DFT results

crystal; symmetry; case; functional; remark; result
O⁺ fragment ion production via e⁻ + CrO3 → CrO2 + O⁺ + 2e⁻ in the gas phase; -; -; ωB97M-V//ωB97X-D3(BJ); "not checked against measurements; unsure, as CCSD(T) disagrees; the double hybrid and the other functionals disagree"; 0 K thermochemical limit for the reaction 17.69 eV
Cu solute at the Σ7(321)[-111] STGB of fcc Ir; -; one solute atom per 0.83 nm²; RPBE; the same calculation in r2SCAN missed its lab check; E_seg at the most favorable segregation site, relative to a substitutional site in bulk Ir (negative if bound) -0.15 eV
bare Ru(0001); -; "RuO4 adsorbed on a full inhibitor layer of ethanethiol (bound by EtSH → C2H5S* + ½ H2; 6.3 per nm²), 1.57 nm² cell"; transition-state theory on optB88-vdW//r2SCAN+rVV10; "not checked against measurements; each molecule is taken to wait as the bound ion; it binds more strongly between the inhibitors; the adsorbed precursor is ionized, so this holds only at about one per cell; with estimated vibrations"; "kB T² d ln k_des/dT for molecular desorption at 250 °C 1.04 eV; log10 of the molecular desorption rate constant in s⁻¹ at 150 °C 2.9; log10 of the molecular desorption rate constant in s⁻¹ at 250 °C 5.3; log10 of the molecular desorption rate constant in s⁻¹ at 350 °C 6.9"
single gas-phase pair of neutral F and Cu atoms; -; lowest electronic state found, relative to the separate atoms; scalar-relativistic LDA; not checked against measurements; "interaction energy at a separation of 0.45 Å 685.2 eV; interaction energy at a separation of 0.5 Å 487.7 eV; interaction energy at a separation of 0.6 Å 262.8 eV; interaction energy at a separation of 0.7 Å 150.4 eV; interaction energy at a separation of 0.8 Å 88.23 eV; interaction energy at a separation of 0.9 Å 50.67 eV"
BaIrGe3; I4mm; r2SCAN structure; PBEsol + Boltzmann transport with a constant mean free path; not checked against measurements; "orbital contribution to the transverse MR ratio (3-axis avg., B·λ = 100 T·nm) 0.63 %; orbital contribution to the transverse MR ratio (3-axis avg., B·λ = 1000 T·nm) 28 %; three-axis-averaged longitudinal orbital magnetoresistance at Bλ = 100 T·nm 0.26 %; three-axis-averaged longitudinal orbital magnetoresistance at Bλ = 1000 T·nm 9.4 %"
InGaZnO4; P2/m; Mg migration by the interstitial mechanism, with its cations ordered, path: the lowest for long-range travel along one line, charge +2; DFT-PBEsol; not checked against measurements; "migration energy ΔEm 0.98 eV; migration volume (positive if pressure raises the barrier) -1.2 Å3; rate of change of the diffusion barrier with equibiaxial tensile strain in the (001) plane -55 meV/%; strain derivative of the migration barrier for uniaxial stress along [100] (tensile strain positive) -48 meV/%"
the aqueous cleavage of the Si-N bond of Si(NHSiH3)(OSiH3)(OH)-NHSiH3 (a cluster model of silicon oxynitride) by HF2⁻; -; 3 further explicit waters, etchant at 1 mol/L, associative path; LC-ωPBE-D3(BJ)/SMD//B3LYP-D4; this method missed its lab check; "Gibbs free energy of the reactant complex relative to the separated reactants at 25 °C 24.4 kJ/mol; first transition-state free energy referenced to the reactants at infinite separation (silicon–fluorine bond formation, 25 °C) 51.0 kJ/mol; Gibbs free energy at 25 °C of adduct intermediate Int1 referenced to the infinitely separated reactants 31.9 kJ/mol; Gibbs energy ΔG at 25 °C of transition state 2 (2 hydrogen transfers) referenced to infinitely separated reactants 43.2 kJ/mol; second-intermediate free energy referenced to the free reactants (adduct, 25 °C) 11.4 kJ/mol; Gibbs energy ΔG at 25 °C of the third intermediate (an adduct) referenced to infinitely separated reactants 12.1 kJ/mol"
amorphous Si3N4 with 4.3×10¹⁴ cm⁻² NH2 and 4.3×10¹⁴ cm⁻² NH; -; "reaction N-H* + MoO2Cl2 → N-MoO2Cl* + HCl at a full inhibitor layer of pivalic acid (bound by tBuCOOH + NH2* → C5H9O2* + NH3; 3.4 per nm²), less one molecule per cell,, 1.16 nm² cell"; rev-vdW-DF2//r2SCAN+rVV10; "not checked against measurements; its edge-sharing tetrahedra may be unusually reactive; one patch of a glass that a learned potential made; the slab has a lower form"; "apparent activation energy relative to the separated reactants 0.55 eV; ΔE‡ (from the adsorbed state) 1.38 eV; ΔE, separated reactants → adsorbed products 0.36 eV; reaction energy to the fully separated products, referenced to the separated reactants 0.26 eV"
gas-phase dissociation MoCp2(NH2) → MoCp2 + NH2; -; -; ωB97M-V//ωB97X-D3(BJ); not checked against measurements; BDE at 0 K 2.33 eV
t-phase ZrO2 (P42/nmc) with 3.12% Sr (cation-site basis) and 1.56% compensating O vacancies (O-site basis); -; clamped to the polar phase's (111) plane at -1% biaxial strain, in its own lowest orientation, one quasi-random Zr31SrO63 cell; HSE06 on r2SCAN+rVV10 geometries; the same calculation in r2SCAN+rVV10 missed its lab check; total energy difference with respect to the Pca2_1 ferroelectric film 15.5 meV per formula unit
MoO2Br2 + SiH4 → MoO(SiH3)(OH)Br2 (addition, gas phase); -; -; ωB97X-D3(BJ); -; "reaction entropy ΔSr (298 K, 1 bar) -134.8 J/(mol K); ΔZPE of reaction 13.8 kJ/mol"
TiAl; P4/mmm; free-standing 0.47 nm diameter [110] nanowire, indices of the four-atom cell, 3 atoms per repeat, as Al2Ti; PBEsol on rescaled r2SCAN geometries; the relaxation wasn't fully converged; g(EF), electronic density of states per atom at the Fermi level 1.41 states/(eV atom)
gaseous tetramethoxotitanium (Ti(OMe)4); -; "C atom (bonded to 3 H and O; one of 4 alike), isolated molecule"; r2SCAN ΔSCF on r2SCAN+rVV10 geometries; -; "C 1s BE (vs. E_vac, one-point calibration to experiment) 291.95 eV; shift in C 1s core ionisation energy relative to carbon attached to 4 H in CH4 gas 1.11 eV; C 1s CLS in the initial-state approximation, relative to C bonded to 4 H in an isolated CH4 molecule 1.72 eV; final-state effect on the C 1s core-electron binding energy shift from C bonded to 4 H in gaseous CH4 -0.61 eV"
clean RuAl(110); -; "surface Ru atom (bonded to 6 Al and 4 Ru, and to Al of the adsorbate; level with the adsorbate-free surface's top heavy atom) beside reacted AlMeCl2 (split into CH3AlCl (on Ru) and Cl (on Al and Ru)), coverage 1.00 per nm²"; RPBE ΔSCF on r2SCAN+rVV10 geometries; "its lab check passed, but had no case like this; its calibration, in a metal, may not carry over; other products may be lower"; Fermi-referenced Ru 3d5/2 XPS binding energy calibrated to a single measured peak 278.71 eV
wz-CoO(0001) with 5.7 bridging OH nm⁻², as a model of the native oxide on cobalt; -; "reaction Ru(EtCp)2 → C14H17Ru* + H* (by C-H scission; Ru(EtCp)2 = bis(ethylcyclopentadienyl)ruthenium) at a full inhibitor layer of butanethiol (bound by BuSH + OH* → C4H9S* + H2O; 5.7 per nm²), 1.40 nm² cell, gas at 10 Pa"; transition-state theory on r2SCAN+rVV10; "not checked against measurements; from a constrained structure, not a true saddle; with estimated vibrations"; "Arrhenius activation energy referenced to the adsorbed state at 250 °C 6.37 eV; lg(A/s⁻¹) for the forward reaction of the adsorbed reactant, T = 250 °C 13.2; log10 of the rate constant from the adsorbed state in s⁻¹ at 250 °C -48.2; log10 of the reactive uptake coefficient at 250 °C -62.6"
Br-transfer step from adsorbed BBr2 to the Mo(110) surface, BBr2* → BBr* + Br*; -; -; harmonic transition-state theory on rev-vdW-DF2; "this method missed its lab check on barriers; no saddle, as the path falls straight to the products; a reactant or product has no intact minimum"; common logarithm of the rate constant of the back reaction in s⁻¹ per site, at 300 °C and unit coverages 3.4
hydrolysis of the Ge–H bond in the germanium cluster model Ge(GeH3)2F–H in aqueous solution; -; 3 further explicit waters, in pure water, associative path; B3LYP-D4/C-PCM; "this method missed its lab check; ωB97M-V's barriers for Ge and SiGe are far above those from measured etch rates"; Gibbs free energy increase at 25 °C between the two points that define the ωB97M-V barrier 140.1 kJ/mol
OH-terminated amorphous SiO2 (4.1 OH nm⁻²); -; (dimethylamino)trimethylsilane adsorbed, 1.45 nm² cell; r2SCAN+rVV10; "one patch of a glass that a learned potential made; the slab has a lower form"; "d_min(N_molecule–H_surface) 1.61 Å; max. Δd/d0 of the molecule's Si-N bonds on adsorption 3 %; net Bader charge on the adsorbed molecule 0.12 e"
hydroxylated m-ZrO2(-111) at a bridging OH coverage of 4.5 nm⁻²; -; "Cl atom (bonded to Mo, and to Zr of the surface; accepting an H bond from O) of intact adsorbed MoO2Cl2, coverage 0.75 per nm²"; HSE06 ΔSCF on r2SCAN+rVV10 geometries; "its lab check passed, but had no case like this; a bond of the surface opens"; Cl 2p3/2 core-electron binding energy (CEBE) from the adsorbate-free substrate's vacuum level on a scale anchored to one measured line 203.08 eV
N at a subsurface interstitial site of Al-terminated θ-CuAl2(001); -; the most weakly bound atom of an adsorbed layer of 9.6 N atoms/nm² (7 per cell), with the others left on the surface, most stable site 2.15 to 4.3 Å deep; BEEF-vdW on rescaled rev-vdW-DF2 geometries; "the same calculation in rev-vdW-DF2 missed its lab check on pure metals; the layer reconstructs the surface, and other reconstructions may be lower; a whole plane shifted sideways, so it may depend on the slab's size; metastable, as a structure with another adatom moved lies lower; reference state: metastable, as a structure with another adatom moved lies lower"; E − E(N on surface) -0.29 eV
an isolated pair of neutral Mg and Ru atoms; -; lowest electronic state found, spin-unrestricted; scalar-relativistic Hartree-Fock; unlike r2SCAN's; "Nα − Nβ at R = 0.35 Å 2; Nα − Nβ at R = 0.4 Å 2; Nα − Nβ at R = 1.3 Å 2; Nα − Nβ at R = 1.8 Å 4; Nα − Nβ at R = 2 Å 4; Nα − Nβ at R = 2.2 Å 4"
dissociative electron capture by gaseous ZrOI2 to give ZrOI + I⁻; -; -; r2SCAN-D4//ωB97X-D3(BJ); not checked against measurements; 0 K thermochemical limit for the reaction 0.59 eV
non-crystalline In–Ga–Zn oxide with [In]:[Ga]:[Zn] = 1:2:1; -; Zn atom (bonded to 4 O at 1.93 to 2.03 Å), defect-free, quenched sample 4; r2SCAN with semicore states; "such values missed their lab check; a learned potential made the glass"; ⁶⁷Zn C_Q 37.7 MHz
hydrogenated amorphous silicon carbide (SiC:H) with 42% H (modelled as Si40C44H60); -; one HCl molecule, at one cell's lowest site, centred 2.44 Å from the nearest atom of the undisturbed glass, closest contact H to H 1.39 Å; r2SCAN on r2SCAN+rVV10 geometries; "not checked against measurements; the glass is a bond-switching model; for the intact gas, which may also react with the glass"; ΔE_sol (free gas → dissolved state, negative if exothermic) -0.03 eV
clean (101) face of TiO2 in the anatase structure; -; "C atom (in C2H6N; bonded to 3 H and N; one of 2 alike) of the adsorbed product of the step SiMe3(NMe2) → SiMe3* + NMe2*, coverage 0.86 per nm²"; HSE06 ΔSCF on r2SCAN+rVV10 geometries; "not checked against measurements; the product may have lower forms"; binding-energy offset of the C 1s XPS peak from that of C bonded to 3 H and one N in gas-phase N-(trimethylsilyl)dimethylamine -0.61 eV
BN; F-43m; intrinsic stacking fault on (111), under 3% compressive strain along the plane's normal, counting the work against that constant stress, repeated every 47 Å; DFT-r2SCAN; "not checked against measurements; a shift away from the gap comes only from the repetition"; "calculated bandgap narrowing -0.045 eV; valence band maximum relative to that of the perfect crystal -0.010 eV; conduction band minimum relative to that of the pristine bulk 0.036 eV"
amorphous HfO2 with a surface OH density of 6.7 nm⁻²; -; "surface Hf atom (bonded to 6 O, and to O of the adsorbate; 2.3 Å below the adsorbate-free surface's top heavy atom; one of 2 alike) beside intact adsorbed acetone, coverage 0.84 per nm²"; PBEsol ΔSCF on r2SCAN+rVV10 geometries; "its lab check passed, but had no case like this; one small patch, and a learned potential made the glass; a bond of the surface opens; less sure for a transition metal in a compound"; EB(Hf 4f7/2) − EB(substrate Hf 4f7/2) 0.35 eV
dicobalt hexacarbonyl tert-butylacetylene adsorbed on bare Cu(111); -; coverage 0.67 per nm², intact; r2SCAN+rVV10; partly dissociated, with a bond stretched by over 18%; "shortest bond length between an Co atom of the adsorbate and an Cu atom of the surface 2.50 Å; shortest bond length between an C atom of the adsorbate and an Cu atom of the surface 1.99 Å; largest change in Co–C bond distance upon adsorption 2.521 Å; largest change in Co-Co bond length on adsorption 0.448 Å; largest change in C-C bond length on adsorption 0.049 Å"
gaseous Al(SH)3; -; -; PBE0-D3(BJ); -; "coordination bond length Al-S, central atom to ligand 2.176 Å; IAO atomic charge at the Al centre 0.78 e; net atomic charge of the central aluminum atom by Bader partitioning 2.27 e"
gaseous SbBr2(NH2); -; name: amidodibromoantimony; ωB97M-V without VV10//ωB97X-D3(BJ); -; permanent dipole moment 2.41 D
amorphous In-Ga-Zn oxide (In:Ga:Zn = 2:1:1); -; "In atom (bonded to 4 O; to 5 O without the defect; 2.61 Å from the defect) at interstitial H (charge +1; as a hydroxyl; nearest metals Zn at 2.5 Å, In at 2.5 Å, In at 2.6 Å, Ga at 2.7 Å and In at 3.1 Å)"; DFT-r2SCAN; "not checked against measurements; a learned potential made the glass; without the cell's charged background, about 0.2 eV higher per unit of positive charge; with the core hole its sign may differ"; "initial-state indium 1s core-electron binding energy minus its mean value in the film without defects 0.43 eV; In 1s binding energy shift in the initial-state approximation, relative to the same atom without the defect 0.22 eV"
wurtzite GaN alloyed with Yb at 25% of the cation sites; -; stress-free, one quasi-random Ga36Yb12N48 cell, lowest unconstrained path found for polarization reversal in 48 formula units; r2SCAN+rVV10; 4f levels left out; "volume per cation site at the transition state 25.53 Å3; lattice parameter ratio c/a of the transition-state structure 1.587; calculated band gap (at the transition state) 2.09 eV"